{"formula": "HI adsorbed on Si-terminated NbSi2(10-12) precovered with 9.8 Si per nm²", "case": "1.53 nm² cell", "xc": "rev-vdW-DF2", "remark": "this method missed its lab check on clean surfaces; an adsorbed state may be short-lived", "adsorption energy (negative if bound) [eV]": -0.33}
{"formula": "MoF6 adsorbed on Mo(321) precovered with 10.8 F per nm²", "case": "1.11 nm² cell", "xc": "RPBE//rev-vdW-DF2", "remark": "the same calculation in rev-vdW-DF2 missed its lab check on clean surfaces; it may split as it lands", "adsorption energy (negative if bound) [eV]": 0.36}
{"formula": "Mo(C6H6)2* on Si-terminated tetragonal MoSi2(112) with Cl* preadsorbed at 6.1 nm⁻²", "case": "slab area 1.65 × 10⁻¹⁴ cm² per cell", "xc": "RPBE//rev-vdW-DF2", "remark": "the same calculation in rev-vdW-DF2 missed its lab check on clean surfaces; the surface itself rearranges; includes a transfer of charge that depends on the cell, and is probably overstated; the search may have missed a lower arrangement of the layer; may include a further rebuilding of the surface", "adsorption energy (negative if bound) [eV]": -0.43, "change in adsorption energy from the clean surface (positive if weaker) [eV]": -0.61}
{"formula": "WF6 adsorbed on Si-terminated tetragonal WSi2(112) precovered with 4.8 I per nm²", "case": "1.24 nm² cell", "xc": "r²SCAN+rVV10//rev-vdW-DF2", "remark": "the same calculation in rev-vdW-DF2 missed its lab check on clean surfaces", "adsorption energy (negative if bound) [eV]": -0.28}
{"formula": "HCl adsorbed on the ZrAl3(110) surface, D0₂₃ structure, Al-terminated", "xc": "rev-vdW-DF2", "remark": "this method missed its lab check", "adsorption energy (negative if bound) [eV]": -0.26}
{"formula": "Rh(CH2CHCH2)(CO)2 adsorbed on Si-terminated MnP-type RhSi(011) (axes b < a < c) precovered with 7.6 CH3 per nm²", "case": "slab area 1.58 × 10⁻¹⁴ cm² per cell", "xc": "r²SCAN+rVV10//rev-vdW-DF2", "remark": "the same calculation in rev-vdW-DF2 missed its lab check on clean surfaces; the layer rearranges into a higher form than its reference, and a lower one may exist; the search may have missed a lower arrangement of the layer", "adsorption energy (negative if bound) [eV]": -1.05, "change in adsorption energy from the clean surface (positive if weaker) [eV]": 2.11}
{"formula": "F-precovered Ir(211) (12.8 F per nm²) with adsorbed BH3", "case": "slab area 1.09 × 10⁻¹⁴ cm² per cell", "xc": "optB88-vdW//rev-vdW-DF2", "remark": "the same calculation in rev-vdW-DF2 missed its lab check on clean surfaces; the layer rearranges into a higher form than its reference, and a lower one may exist", "adsorption energy (negative if bound) [eV]": -1.72}
{"formula": "SiH2Cl2 adsorbed on hydroxylated m-ZrO2(001), 7.5 bridging OH nm⁻²", "case": "undissociated, 0.93 molecules/nm²", "xc": "RPBE-D3//r²SCAN+rVV10", "remark": "not checked against measurements; partly dissociated, with a bond stretched by over 18%", "adsorption energy (negative if bound) [eV]": -1.37}